Simulation summary

HfZrPd₃Ag in #44 was studied in HSE06, where its calculated band gap equals 0.00 eV.
Sc2NbB6 in P6/mmm was studied in PET-OMAD-S (machine-learned potential), where its shear modulus (Hill average) equals 202.4 GPa, its Young's modulus (Hill average) equals 455.1 GPa, its elastic constant C11 equals 515.5 GPa, its elastic constant C12 equals 34.53 GPa, its elastic constant C13 equals 98.67 GPa and its elastic constant C33 equals 336.8 GPa.
W₄Ag in #139 was studied in BEEF-vdW, where its density of states within about 0.2 eV of the Fermi level equals 0.937 states/eV per atom.
Ta₇Pt in #139 (-1% [100] uniaxial strain) was studied in EAM (force field), where its volume equals 17.9 Å³/atom.